Simulation summary

Q: What does transition-state theory on optB88-vdW//r2SCAN+rVV10 (no better than guessing on published processes) give for the initial uptake of MoF6 with no inhibitor on bare Cu(111) versus amorphous Si3N4 with 4.3 NH2 and 4.3 NH per nm² (precursor at 10 Pa) (remark: r2SCAN+rVV10 missed its lab check on sticking probabilities; first steps on ideal surfaces, not a film's selectivity; one patch of a glass that a learned potential made; the limits are for a further step that takes 1 s or no time; the slab has a lower form; this approach missed its lab check on selectivity)?
A: The lower limit of log10 of the uptake rate on Cu(111) over that on Si3N4 (250 °C) is -15.9, the lower limit of log10 of the uptake rate on Cu(111) over that on Si3N4 (400 °C) is -14.3, the lower limit of log10 of the uptake rate on Cu(111) over that on Si3N4 (550 °C) is -14.5, the upper limit of log10 of the uptake rate on Cu(111) over that on Si3N4 (250 °C) is -5.2, the upper limit of log10 of the uptake rate on Cu(111) over that on Si3N4 (400 °C) is -3.3 and the upper limit of log10 of the uptake rate on Cu(111) over that on Si3N4 (550 °C) is -2.3.